[PBEsol on HSE06 geometries] diamond cubic Si in Fd-3m, cubic, Ta at a substitutional site, charge 0, spin 1/2, about D2d symmetry, nucleus: Ta with 4 Si at 2.51 Å, part of the defect and with the most spin (remark: transition-metal guests' couplings missed their lab check; much of the isotropic part may be the PAW potential's error; the PAW potential made test molecules' isotropic parts too large; the orbital term is left out, and may be large; the isotropic part lacks core polarization): isotropic ¹⁸¹Ta hyperfine coupling a = -25.1 MHz